First-principles data

Formula & System & Functional & Remark & Activation energy of non-dissociative desorption at 250 °C (Arrhenius) [eV] & lg(k_des/s⁻¹), molecular desorption, T = 150 °C & lg(k_des/s⁻¹), molecular desorption, T = 250 °C & lg(k_des/s⁻¹), molecular desorption, T = 350 °C \\
\hline
a-SiO2 slab with 4.1 surface OH per nm² & bis(cyclopentadienyl)ruthenium adsorbed on a full inhibitor layer of acetic acid (bound by AcOH + OH* → C2H3O2* + H2O; 3.4 per nm²), 1.45 nm² surface unit cell & transition-state theory on rev-vdW-DF2//r2SCAN+rVV10 & not checked against measurements; one patch of a glass that a learned potential made; the slab has a lower form; with estimated vibrations & 0.48 & 10.6 & 11.7 & 12.4 \\